DFT results

DFT-r2SCAN run on La6Ga2NO (Fm-3m), neutral Ga vacancy, 30-atom cell finished: density of states within about 0.4 eV of the Fermi energy = 0.712 states/eV per atom
vdW-DF3-opt1 run on cubic CuInNi₄ (F4̄3m, no. 216), neutral H in an interstitial position (Hᵢ), 24 atoms per supercell (remark: not the ground state; doubtful) finished: density of states within about 0.4 eV of the Fermi energy = 0.932 states/eV per atom
DFT-r2SCAN run on trigonal C₄MoNbSi₂ (P3m1, no. 156) finished: density of states within about 0.4 eV of the Fermi energy = 0.443 states/eV per atom
vdW-DF run on ZrTiSe4 (P2/m), Ta substituting for Zr, 1 in 4 finished: density of states within about 0.4 eV of the Fermi energy = 0.403 states/eV per atom
r²SCAN+rVV10 run on tetragonal La₂Sn₂Sr (P4/mbm, no. 127), In replacing Sn (InSn), site fraction 1/12 finished: density of states within about 0.4 eV of the Fermi energy = 0.695 states/eV per atom
DFT-HSE06 run on trigonal S₂Se₂SnV (P3̄m1, no. 164), Ga replacing vanadium (Ga(V)), site fraction 1/4 finished: density of states within about 0.4 eV of the Fermi energy = 0.201 states/eV per atom, spin polarisation near the Fermi level = 48.28 %, net magnetic moment of the simulation cell (spin only) = 2.595 μB, largest on-site spin moment = 1.288 μB
DFT-PBEsol run on tetragonal Bi₃CuHf₂ (P4̄m2, no. 115), As replacing Bi (AsBi) (8-fold site), site fraction 1/12 finished: density of states within about 0.4 eV of the Fermi energy = 0.579 states/eV per atom
optB88-vdW run on trigonal AlAs₂In₂P (P3̄m1, no. 164), neutral As vacancy defect (VAs), 24 atoms per supercell finished: density of states within about 0.4 eV of the Fermi energy = 0.344 states/eV per atom
r²SCAN+SOC run on TiNbWAl5 (P4/mmm) finished: density of states within about 0.4 eV of the Fermi energy = 0.502 states/eV per atom
DFT-r2SCAN run on trigonal CHf₄N₅Ti₂ (P3m1, no. 156), neutral C vacancy defect (VC), 48 atoms per supercell finished: density of states within about 0.4 eV of the Fermi energy = 0.326 states/eV per atom
DFT-PBEsol run on rhombohedral CoMn₃Si₄ (R3, no. 146), Ir replacing Co (IrCo), site fraction 1/4 finished: density of states within about 0.4 eV of the Fermi energy = 0.799 states/eV per atom, spin polarisation near the Fermi level = -8.85 %, net magnetic moment of the simulation cell (spin only) = 6.69 μB, largest on-site spin moment = 0.699 μB
OFR2 run on cubic MoNb₆Ru (Pm3̄, no. 200), Ta replacing Nb (TaNb), site fraction 1/24 finished: density of states within about 0.4 eV of the Fermi energy = 0.999 states/eV per atom
SCAN+rVV10 run on HfOsP (P31m), As substituting for P (next to 6 Hf and 3 Os), 1 in 9 finished: density of states within about 0.4 eV of the Fermi energy = 0.418 states/eV per atom
DFT-r2SCAN run on orthorhombic NbS₂Se₆W₃ (Imm2, no. 44) finished: density of states within about 0.4 eV of the Fermi energy = 0.327 states/eV per atom
r²SCAN+SOC run on monoclinic C₇Hf₃Nb₃Ti (Cm, no. 8) finished: density of states within about 0.4 eV of the Fermi energy = 0.243 states/eV per atom
DFT-PBEsol run on monoclinic Hf₂MgNi₉ (C2/m, no. 12) finished: density of states within about 0.4 eV of the Fermi energy = 1.054 states/eV per atom, spin polarisation near the Fermi level = -5.88 %, largest on-site spin moment = 0.108 μB
DFT-r2SCAN run on MnCo2Al (Fm-3m), Mo substituting for Mn, 1 in 8 finished: density of states within about 0.4 eV of the Fermi energy = 0.567 states/eV per atom, spin polarisation near the Fermi level = 36.50 %, net magnetic moment of the simulation cell (spin only) = 31.3 μB, largest on-site spin moment = 3.054 μB
DFT (LDA) run on tetragonal AlSn₃Sr₂Zn₄ (P4̄m2, no. 115) (remark: doubtful) finished: density of states within about 0.4 eV of the Fermi energy = 0.225 states/eV per atom
optB88-vdW run on rocksalt ScSe (Fm3̄m, no. 225), Cl replacing Se (ClSe), site fraction 1/16 finished: density of states within about 0.4 eV of the Fermi energy = 0.677 states/eV per atom
DFT-HSE06 run on cubic AgLaMg₂ (F4̄3m, no. 216), K replacing La (KLa), site fraction 1/8 finished: density of states within about 0.4 eV of the Fermi energy = 0.553 states/eV per atom
r²SCAN+rVV10 run on tetragonal Mn₄NbP₂(001) surface (P4₂/mnm, no. 136), t_film = 5.4 Å finished: density of states within about 0.4 eV of the Fermi energy = 1.086 states/eV per atom
BLYP run on hexagonal Ga₃Sb₃Zr₁₀ (P6̄2m, no. 189), neutral Ga vacancy defect (VGa), 32 atoms per supercell finished: density of states within about 0.4 eV of the Fermi energy = 0.784 states/eV per atom
DFT-r2SCAN run on tetragonal NbO₆Ta₂ (P4₂/mnm, no. 136), Fe replacing Nb (FeNb), site fraction 1/4 (remark: doubtful: the cells may be in different spin or electronic states, so their differences needn't come from the stated change) finished: density of states within about 0.4 eV of the Fermi energy = 0.219 states/eV per atom
DFT-HSE06 run on tetragonal SrY₃Zn₄ (P4/mmm, no. 123), neutral Sr vacancy defect (VSr), 32 atoms per supercell finished: density of states within about 0.4 eV of the Fermi energy = 0.611 states/eV per atom